compound, space group, case, functional, result
W2P4TeSe3, Pm, -, r²SCAN+rVV10, calculated bandgap energy 0.58 eV
Be3P2, Cmmm, -, r²SCANh, formation energy from the elements -0.32 eV/atom
ReB3, P-6m2, (20-21) surface, r2SCAN meta-GGA, surface energy γ 3.40 J/m^2
CaLa3Si8, P6/mmm, -, GGA-PBEsol, mass per unit volume 4.56 g cm⁻³; energy relative to the most stable decomposition products 38 meV/atom; N(EF) 0.70 per eV per atom